First-principles data

Cs$_5$(N$_3$)Se$_2$ (space group C2/c)
functional: r2SCAN
theoretical electronic band gap: 2.50 eV

NiInF3 (space group Pm-3m), start: HSE06
functional: DFT (HSE06)
HSE06 starting-point band gap for G0W0: 3.05 eV